Simulation summary

VWC2 (space group #187) | rSCAN (remark: doubtful: it includes the strain energy of another functional's geometry) | enthalpy of formation -0.3 eV/atom